Computed values

According to a learned potential, Reuss's bound at 300 K, on a structure that the potential relaxed and DFT didn't, DyPd2Cd (space group Fm-3m) has a MLFF Reuss bound on the bulk modulus at T = 300 K of 105 GPa. At the DFT (r2SCAN) level, NaMg4(AsO4)3 (space group I-42d) (temperature: 300) shows a maximum directional lattice thermal conductivity at 300 K from the Boltzmann transport equation with r2SCAN of 6.55 W/(m·K), a direction-averaged phonon thermal conductivity of the isotopically pure crystal at 300 K from the Boltzmann transport equation with r2SCAN of 5.90 W/(m·K), a 4-phonon to total scattering rate ratio for heat-carrying modes (phonon BTE, r2SCAN, 300 K) of 5 % and a phonon mean free path at 50% cumulative lattice thermal conductivity at 300 K (BTE, r2SCAN) of 49.0 nm. At the r²SCAN+U level, Li2CoF4 (space group Cmmm) (remark: the magnetic order is undecided) shows a magnetic moment of 0.43 μB per atom. According to r²SCAN+rVV10, BeCdSi2As4 (space group Pc) has a magnetic moment of 0.00 μB per atom.